uncovered (111) face of rhodium, surface Rh atom (bonded to 9 Rh, and to N of the adsorbate; 0.2 Å above the adsorbate-free surface's top heavy atom) beside intact adsorbed NF3, surface concentration Γ = 1.01 nm⁻² by r2SCAN+rVV10 (remark: at best metastable, as a reacted form is lower) → minimum Rh–Rh bond length 2.70 Å, Rh-Rh bond length (max) 2.78 Å, length of the Rh-N bond to the adsorbed species 1.98 Å